DFT (PBEsol) gives monoclinic NiAg2Ir4 [Cm] a DOS within ~0.4 eV of EF of 1.163 states/eV per atom.

HSE06 hybrid DFT gives a Se_Mo^{0} center (site 2 of 2) in monoclinic NbWMo2Se8 [Cm] (24-atom cell) a DOS within ~0.4 eV of EF of 0.296 states/eV per atom.

r2SCAN+SOC gives rhombohedral Ti6GaC [R-3] a DOS within ~0.4 eV of EF of 0.913 states/eV per atom.

MGGAC gives trigonal HfPdNiAl [P-3m1] a DOS within ~0.4 eV of EF of 0.496 states/eV per atom.